a-InGaZnO$_4$ with OH coverage of 6.9 nm⁻², surface Zn atom (bonded to H and 3 O; 3.4 Å below the adsorbate-free surface's top heavy atom) beside intact adsorbed SiHCl3, surface concentration Γ = 0.86 nm⁻² | r2SCAN ΔSCF on r2SCAN+rVV10 geometries (remark: its lab check passed, but had no case like this; one small patch, and a learned potential made the glass; the surface is metastable, as it has a lower form; at best metastable, as a reacted form is lower; a bond of the surface opens) | Zn 2p3/2 binding energy shift relative to the substrate peak 0.24 eV | Zn 2p3/2 XPS shift due to initial-state effects, measured from the substrate's own peak 0.39 eV | final-state contribution to the Zn 2p3/2 core-level shift relative to the substrate peak -0.15 eV